barium cobalt chloride (Ba₂CoCl₆) (space group P2₁/c, no. 14) | r2SCAN+U+rVV10 | energy above the ground-state hull: 8 meV per atom | calculated density: 3.89 g cm⁻³